Computed values

| Compound | Symmetry | Theory | Remark | Result |
|---|---|---|---|---|
| Mn6Ir2N | P4/mmm | DFT (r2SCAN) | - | formation energy from the elements -0.44 eV/atom |
| RbHoCl4 | P2/c | hybrid DFT (HSE06) | 4f levels left out | theoretical E_gap 6.61 eV |
| double perovskite La2CoFeO6 | No. 148 | r²SCAN+rVV10 | - | volume 11.4 Å³ per atom |
| MgZnSi | No. 216 | hybrid DFT (HSE06) | - | formation energy from the elements -0.04 eV/atom |
| CoRuAl2 | Fm-3m | DFT (r2SCAN) | - | D_calc 7.21 g cm⁻³; decomposition energy ΔEd (compound minus competing phases) -12 meV atom⁻¹; E_coh 5.19 eV/atom; electronic density of states at the Fermi level N(EF) 0.32 per eV per atom |
| CoMn2F6 | No. 15 | r²SCAN+U | - | D_calc 4.69 g cm⁻³ |
| PdBrCl | No. 82 | hybrid DFT (HSE06) | - | theoretical E_gap 2.12 eV |
| KCuF5 | No. 4 | DFT (r2SCAN) | - | formation energy from the elements -1.88 eV/atom |
| NaTlCl4 | No. 14 | DFT (r2SCAN) | - | theoretical E_gap 2.17 eV |
| YPaO4 | No. 141 | DFT (r2SCAN) | - | ε_elec from r2SCAN 5.01 |
| Ga(OH)F2 | No. 15 | r²SCAN+rVV10 | - | bulk modulus B 84 GPa |
| CsTiF5 | No. 12 | DFT (r2SCAN) | - | volume 17.3 Å³ per atom |